Computed values

## gold oxide (AuO) in C2/m, Li in an interstitial position
the study of a defect (r²SCAN+rVV10, against HSE06's band edges) results
defect formation energy (DFE) with E_F at the center of the band gap, under defect-favoring growth conditions: 1.85 eV
energy to form the interstitial from its elemental reservoir at a mid-gap Fermi level: -1.74 eV

## silver magnesium indium telluride (AgMg2InTe4) in I-42m, Mn substitutional on In
the study of a defect (r²SCAN+rVV10, against HSE06's band edges) results
defect formation energy (DFE) with E_F at the center of the band gap, under defect-favoring growth conditions: 0.21 eV

## yttrium titanium oxide (Y2Ti3O9) in Pnma, In substitutional on Ti
the study of a defect (r²SCAN, against HSE06's band edges) results
defect formation energy (DFE) with E_F at the center of the band gap, under defect-favoring growth conditions: 1.35 eV

## N2OTi2 in P1, Lu substitutional on Ti
the study of a defect (r²SCAN, against HSE06's band edges) results
defect formation energy (DFE) with E_F at the center of the band gap, under defect-favoring growth conditions: 2.23 eV

## ordered GaAl2O5 in Pnnm, N substitutional on O
the study of a defect (r²SCAN, against HSE06's band edges) results
defect formation energy (DFE) with E_F at the center of the band gap, under defect-favoring growth conditions: 3.18 eV

## Cd4OS3 in Pmn21, N substitutional on O
the study of a defect (r²SCAN, against HSE06's band edges) results
defect formation energy (DFE) with E_F at the center of the band gap, under defect-favoring growth conditions: 3.13 eV

## Cu2S2SiTe2Zn in C2, Cr substitutional on Si
the study of a defect (r²SCAN, against HSE06's band edges) results
defect formation energy (DFE) with E_F at the center of the band gap, under defect-favoring growth conditions: 1.09 eV

## β-ZnP2 in P21/c, Ru on P's site
the study of a defect (r²SCAN, against HSE06's band edges) results
defect formation energy (DFE) with E_F at the center of the band gap, under defect-favoring growth conditions: 3.69 eV

## InAsS4 in I-4, interstitial Br
the study of a defect (r²SCAN, against HSE06's band edges) results
defect formation energy (DFE) with E_F at the center of the band gap, under defect-favoring growth conditions: 2.14 eV
energy to form the interstitial from its elemental reservoir at a mid-gap Fermi level: 1.06 eV

## Cd5ZnO6 in C2/m, interstitial Ge
the study of a defect (r²SCAN, against HSE06's band edges) results
defect formation energy (DFE) with E_F at the center of the band gap, under defect-favoring growth conditions: -1.26 eV
energy to form the interstitial from its elemental reservoir at a mid-gap Fermi level: -2.19 eV

## cesium thallium fluoride (CsTlF4) in Pbcm, Co substitutional on Tl
the study of a defect (r²SCAN, against HSE06's band edges) results
defect formation energy (DFE) with E_F at the center of the band gap, under defect-favoring growth conditions: 0.23 eV

## BaSn2S3 in P21/m, interstitial O
the study of a defect (r²SCAN+rVV10, against HSE06's band edges) results
defect formation energy (DFE) with E_F at the center of the band gap, under defect-favoring growth conditions: 0.90 eV
energy to form the interstitial from its elemental reservoir at a mid-gap Fermi level: -1.85 eV

## CuIn3As2Se2 in P-4m2, interstitial O
the study of a defect (r²SCAN+rVV10, against HSE06's band edges) results
defect formation energy (DFE) with E_F at the center of the band gap, under defect-favoring growth conditions: 1.97 eV
energy to form the interstitial from its elemental reservoir at a mid-gap Fermi level: -0.73 eV

## lead titanium oxide (Pb2Ti3O8) in C2/m, Y substitutional on Ti
the study of a defect (r²SCAN+rVV10, against HSE06's band edges) results
defect formation energy (DFE) with E_F at the center of the band gap, under defect-favoring growth conditions: 0.67 eV
defect formation energy at mid-gap on the lowest-energy site under the most favorable growth conditions: 0.67 eV

## As4Cd2GeSn in I-4, C in an interstitial position
the study of a defect (r²SCAN+rVV10, against HSE06's band edges) results
defect formation energy (DFE) with E_F at the center of the band gap, under defect-favoring growth conditions: 4.06 eV
energy to form the interstitial from its elemental reservoir at a mid-gap Fermi level: 4.06 eV

## yttrium scandium nitride (YSc5N6) in C2/m, Hf substitutional on Sc
the study of a defect (r²SCAN, against HSE06's band edges) results
defect formation energy (DFE) with E_F at the center of the band gap, under defect-favoring growth conditions: -1.06 eV

## La4Bi2O9 in P1, interstitial Na
the study of a defect (r²SCAN, against HSE06's band edges) results
defect formation energy (DFE) with E_F at the center of the band gap, under defect-favoring growth conditions: 0.49 eV
Na_i formation energy (E_F at midgap, elemental Na reference): -0.83 eV

## GaAl3O6 in R-3, interstitial Ni
the study of a defect (r²SCAN, against HSE06's band edges) results
defect formation energy (DFE) with E_F at the center of the band gap, under defect-favoring growth conditions: 3.73 eV
energy to form the interstitial from its elemental reservoir at a mid-gap Fermi level: 3.73 eV

## ordered MgTe0.8Se0.2 in P3m1, Bi substitutional on Te
the study of a defect (r²SCAN+rVV10, against HSE06's band edges) results
defect formation energy (DFE) with E_F at the center of the band gap, under defect-favoring growth conditions: 1.38 eV

## BaBi2O6 in P-31m, interstitial La
the study of a defect (r²SCAN, against HSE06's band edges) results
defect formation energy (DFE) with E_F at the center of the band gap, under defect-favoring growth conditions: 0.76 eV
energy to form the interstitial from its elemental reservoir at a mid-gap Fermi level: -8.65 eV

## Zn2GaO2N in Cmc21, interstitial Mg
the study of a defect (r²SCAN, against HSE06's band edges) results
defect formation energy (DFE) with E_F at the center of the band gap, under defect-favoring growth conditions: 1.90 eV
energy to form the interstitial from its elemental reservoir at a mid-gap Fermi level: -0.78 eV

## inverse spinel magnesium indium oxide in P4122, Mn substitutional on Mg
the study of a defect (r²SCAN, against HSE06's band edges) results
defect formation energy (DFE) with E_F at the center of the band gap, under defect-favoring growth conditions: -1.87 eV

## aluminum tin oxide (Al4SnO7) in Pmn21, Co in an interstitial position
the study of a defect (r²SCAN, against HSE06's band edges) results
defect formation energy (DFE) with E_F at the center of the band gap, under defect-favoring growth conditions: 1.24 eV
energy to form the interstitial from its elemental reservoir at a mid-gap Fermi level: 1.24 eV

## δ′-strontium metasilicate in P21/c, N substitutional on O
the study of a defect (r²SCAN, against HSE06's band edges) results
defect formation energy (DFE) with E_F at the center of the band gap, under defect-favoring growth conditions: 1.24 eV